DFT results

When Mn₂InSbO₆ in R3 is calculated with LDA (remark: not the ground state; doubtful: it includes the strain energy of another functional's geometry), the heat of formation is -1.59 eV atom⁻¹.